With r2SCAN, we obtain for aluminum diboride (AlB2) in No. 191 a volume of 8.5 Å3/atom.
Calculations on ordered Ga0.75Al0.25As0.5Sb0.5 in No. 25 with evGW@r2SCAN yield a calculated bandgap energy of 0.94 eV.
With PBEsol0, we obtain for RbNiSbF6 in No. 143 a total magnetic moment per atom of 0.22 Bohr magnetons per atom.
With RS-DDH, we obtain for sodium aluminum sulfide (NaAlS2) in No. 164 a calculated bandgap energy of 4.05 eV.
Calculations on Al4N3Sb in Pmm2 with r2SCAN yield a volume of 13.4 Å3/atom.
With PET-MAD-S 1.6 (machine-learned potential), we obtain for digallium tritelluride (Ga2Te3) in No. 109 (-0.75% biaxial strain in the (001) plane) a volume of 34.9 Å3/atom.
Calculations on intermetallic Mn2FeAl in No. 216 with PET-OMat-S (machine-learned potential) yield a Hill-averaged shear modulus G_H of 97.01 GPa, a VRH Young's modulus of 230.9 GPa, a C11 of 207.1 GPa, a C12 of 82.62 GPa, a C44 of 130.6 GPa and a VRH Poisson's ratio of 0.190.
With rMS-RPBEl, we obtain for Cs2Al2As2S in No. 12 a volume of 31.7 Å3/atom.
Calculations on intermetallic BaCd5 in No. 191 with HSE06 (remark: doubtful) yield a density of electronic states g(E) within roughly 0.2 eV on either side of the Fermi level of 0.403 states/eV per atom.
With rev-vdW-DF2, we obtain for In2SeS in P3m1 a lowest ω_opt(Γ) (< 0 if imaginary) of 25.36 cm^-1.
Calculations on BaSrTiS4 in P21/m with r2SCAN yield a volume of 27.4 Å3/atom.
With r2SCAN+rVV10, we obtain for PtSnTe3S in No. 156 (+1% uniaxial strain along [11-20], other dimensions held) a density of electronic states g(E) within roughly 0.2 eV on either side of the Fermi level of 0.347 states/eV per atom, a strain energy of 0.818 meV/atom and a σ (uniaxial, tension positive) of 1.077 GPa.
Calculations on intermetallic Co2NiCu3Sn6 in No. 148 (at 8 GPa) with r2SCAN yield a lowest ω_opt(Γ) (< 0 if imaginary) of 82.82 cm^-1.
Calculations on PdNi3Ge2 in P4mm with r2SCAN yield a formation energy of -0.31 eV atom⁻¹.
Calculations on Ru5Ni in P4/mmm (on the lattice of Fe5Ni) with r2SCAN yield a density of electronic states g(E) within roughly 0.2 eV on either side of the Fermi level of 0.956 states/eV per atom.
With PBEsol, we obtain for intermetallic Pt2AuCu in No. 99 a bulk modulus of 225 GPa.